Cu2 Ge1 Hg1 Se2 Te2(110) surface [Fmm2], 6.0 Å thick film / r²SCAN / mean nearest-neighbour (NN) spacing 2.397 Å / separation of the film's two opposite outermost atomic planes 6.175 Å / shortest nearest-neighbor distance 2.286 Å
titanium niobium boride Ti<sub>2</sub>NbB<sub>4</sub> [Immm], (100) surface, 7.6 Å thick film / r²SCAN / mean nearest-neighbour (NN) spacing 2.004 Å / separation of the film's two opposite outermost atomic planes 6.204 Å / shortest nearest-neighbor distance 1.721 Å
intermetallic NbNi<sub>8</sub>, slab model of the (100) surface, ≈11-Å-thick layer, film plane {110} in the underlying cubic frame, outermost Ni exchanged for Cu / GGA-PBEsol / mean nearest-neighbour (NN) spacing 2.451 Å / thickness between the outermost atoms 10.17 Å / distance from a substituted site to the nearest host atom in the film 2.406 Å
zirconium niobium carbide Zr<sub>4</sub>NbC<sub>4</sub>, slab model of the (001) surface, thickness ≈ 9 Å, indices referred to the ordered cell, Si substituted for the outermost C / GGA-PBEsol / mean nearest-neighbour (NN) spacing 2.307 Å / thickness between the outermost atoms 8.530 Å / distance from a substituted site to the nearest host atom in the film 2.489 Å
thallium zirconium bromide Tl<sub>2</sub>ZrBr<sub>6</sub> [R-3], 2D sheet, 3 monolayers / r2SCAN+rVV10 / mean nearest-neighbour (NN) spacing 2.780 Å / thickness between the outermost atoms 14.86 Å / average spacing between neighboring layers 5.881 Å
uranium oxide U<sub>3</sub>O<sub>8</sub> [Cmmm], (100) surface, 3.5 Å thick film / GGA-PBEsol / mean nearest-neighbour (NN) spacing 2.084 Å / separation of the film's two opposite outermost atomic planes 2.427 Å / shortest nearest-neighbor distance 2.062 Å
TaFeGe [P63mc], (11-20) surface, 8.1 Å film / r²SCAN / mean nearest-neighbour (NN) spacing 2.479 Å / separation of the film's two opposite outermost atomic planes 6.586 Å / shortest nearest-neighbor distance 2.374 Å
Pd6AlSn2 [P-62m], (10-10) surface, 6.1 Å film / r²SCAN / mean nearest-neighbour (NN) spacing 2.563 Å / separation of the film's two opposite outermost atomic planes 4.296 Å / shortest nearest-neighbor distance 2.484 Å
Fe5Pt4Pd [P2/m], (110) surface, 6.9 Å film / GGA-PBEsol / mean nearest-neighbour (NN) spacing 2.545 Å / separation of the film's two opposite outermost atomic planes 6.226 Å / shortest nearest-neighbor distance 2.487 Å
intermetallic Pd<sub>4</sub>Sn(100) surface [Fdd2], 7.2 Å thick film / r²SCAN / mean nearest-neighbour (NN) spacing 2.711 Å / separation of the film's two opposite outermost atomic planes 4.697 Å / shortest nearest-neighbor distance 2.695 Å
iron aluminum germanide Fe<sub>3</sub>AlGe, slab model of the (10-11) surface, thickness ≈ 8 Å, indices referred to the ordered cell, Zn substituted for the outermost Al / GGA-PBEsol / mean nearest-neighbour (NN) spacing 2.384 Å / thickness between the outermost atoms 7.456 Å / distance from a substituted site to the nearest host atom in the film 2.478 Å
In2 Sb1 Te1(110) surface [P4/mmm], 12.2 Å thick film / r²SCAN / mean nearest-neighbour (NN) spacing 2.989 Å / separation of the film's two opposite outermost atomic planes 9.790 Å / shortest nearest-neighbor distance 2.943 Å
YZrCu2Ga2 [P-6m2], (11-20) surface, 6.4 Å film / r²SCAN / mean nearest-neighbour (NN) spacing 2.603 Å / separation of the film's two opposite outermost atomic planes 4.483 Å / shortest nearest-neighbor distance 2.457 Å
intermetallic Fe<sub>3</sub>Co<sub>2</sub>Pt(10-10) surface [P-3m1], 7.0 Å thick film / GGA-PBEsol / mean nearest-neighbour (NN) spacing 2.346 Å / separation of the film's two opposite outermost atomic planes 5.630 Å / shortest nearest-neighbor distance 2.272 Å
zirconium sulfide Zr<sub>2</sub>S [P-3m1], (11-20) surface, 7.0 Å thick film / r²SCAN / mean nearest-neighbour (NN) spacing 2.534 Å / separation of the film's two opposite outermost atomic planes 5.840 Å / shortest nearest-neighbor distance 2.495 Å
intermetallic MoAl<sub>4</sub>(100) surface [I4/m], 16.4 Å thick film / r²SCAN / mean nearest-neighbour (NN) spacing 2.658 Å / separation of the film's two opposite outermost atomic planes 15.74 Å / shortest nearest-neighbor distance 2.618 Å
AlBiSe [P21/m], sheet, 2 layers / HSE06+D3 / mean nearest-neighbour (NN) spacing 2.538 Å / thickness between the outermost atoms 9.341 Å / average spacing between neighboring layers 6.166 Å
intermetallic TiNb, slab model of the (110) surface, ca. 10 Å thick, outermost niobium exchanged for tantalum / GGA-PBEsol / mean nearest-neighbour (NN) spacing 2.724 Å / thickness between the outermost atoms 7.079 Å / distance from a substituted site to the nearest host atom in the film 2.733 Å
Rb2LiCoCl6 [P-3m1], (11-20) surface, 13.7 Å film / HSE / mean nearest-neighbour (NN) spacing 2.485 Å / separation of the film's two opposite outermost atomic planes 13.45 Å / shortest nearest-neighbor distance 2.235 Å
hexagonal Ni<sub>3</sub>N(11-20) surface, 9.1 Å thick film / r²SCAN / mean nearest-neighbour (NN) spacing 1.835 Å / separation of the film's two opposite outermost atomic planes 8.028 Å / shortest nearest-neighbor distance 1.773 Å
Al1 C2 Ge1 Nb4(11-20) surface [P-6m2], 6.3 Å thick film / r²SCAN / mean nearest-neighbour (NN) spacing 2.246 Å / separation of the film's two opposite outermost atomic planes 5.125 Å / shortest nearest-neighbor distance 2.059 Å
Na3CoO2 [P42/mnm], (100) surface, 9.3 Å film / HSE / mean nearest-neighbour (NN) spacing 2.010 Å / separation of the film's two opposite outermost atomic planes 8.903 Å / shortest nearest-neighbor distance 1.729 Å
intermetallic MgHfBi, slab model of the (100) surface, approximately 11 Å in thickness, {110}-oriented in the parent tetragonal frame, aluminum in place of the outermost magnesium / GGA-PBEsol / mean nearest-neighbour (NN) spacing 2.983 Å / thickness between the outermost atoms 8.987 Å / distance from a substituted site to the nearest host atom in the film 2.992 Å
intermetallic LaRhSn<sub>3</sub>(100) surface [I4mm], 9.5 Å thick film / r²SCAN / mean nearest-neighbour (NN) spacing 2.740 Å / separation of the film's two opposite outermost atomic planes 7.699 Å / shortest nearest-neighbor distance 2.517 Å